Simulation summary

| Compound | System | Functional | Remark | Bond dissociation energy at 0 K [eV] |
|---|---|---|---|---|
| gas-phase dissociation Ru(cod) → Ru + cod | cod: 1,5-cyclooctadiene | ωB97M-V//ωB97X-D3(BJ) | not checked against measurements; an atom's spin-orbit lowering may be too small | 2.89 |
| splitting of a free SiHF2I molecule into neutral SiHFI and F fragments | - | ωB97M-V//ωB97X-D3(BJ) | not checked against measurements | 6.68 |
| splitting of a free C2H3 molecule into neutral C2H2 and H fragments | parent molecule: vinyl radical | CCSD(T)//ωB97X-D3(BJ) | not checked against measurements | 1.50 |
| the gas-phase dissociation nOctSH → CH3CH2CH2CH2CH2CH2CH2CH2S + H | parent molecule: 1-octanethiol | r2SCAN-D4//ωB97X-D3(BJ) | not checked against measurements | 3.54 |